HSE gives ordered inverse spinel magnesium orthotitanate a calculated min. direct gap of 5.23 eV. r²SCAN gives the LaPd5(0001) surface in P6/mmm, no. 191 a surface energy of 1.52 J/m². Experimentally, TaAl3 (DO22, I4/mmm) has a cohesive energy of 4.79 eV per atom (derived from heat of formation). Experimentally, TaAl3 (I4/mmm) has a density of 7.02 g/cm³ (given as specific gravity). r²SCAN gives TaAl3 in Pm-3m a density ρ of 6.94 g/cc, an energy relative to the most stable decomposition products of 178 meV per atom, a cohesive energy (E_coh) of 4.87 eV per atom and a N(EF) of 0.52 per eV per atom. r²SCAN predicts that Ba8Sr7TcO2(O2)15 in P1 (remark: the magnetic order is undecided) has a largest atom-resolved magnetic moment of 1.37 μ_B, a volume magnetization μ0M of 0.05 T and an energy gain of the FM state over the most stable alternative spin configuration of 0.0 meV per magnetic atom. a fit to the RPA's screening (on r2SCAN's bands) gives bismuth tungstate in C2/m, no. 12 an inverse screening length μ of 1.34 Å⁻¹. HSE gives copper(I) dicyanamide in Cmcm, no. 63 a calculated band gap Eg of 3.40 eV. the study of a defect (r2SCAN, along one configuration coordinate) predicts that N at the O position in monoclinic zirconium dioxide has a HR factor of the defect of 18.0 and a room-temperature spectral width of the acceptor emission of 0.618 eV. r2SCAN, against HSE06's band edges predicts that Cu at the Bi position in SmBi2O4Br in P4/mmm, no. 123 (remark: 4f levels left out) has an acceptor energy level EA measured from the top of the valence band of 1.00 eV and a deepest defect level measured from the nearest band edge of 1.00 eV.